First-principles data

Formula & Symmetry & Theory & Remark & Largest spin moment on one atom [μB] & Spin polarisation near the Fermi level [%] \\
\hline
YCo₃NiB & P6/mmm & DFT-PBEsol & doubtful & 0.001 & -28.88 \\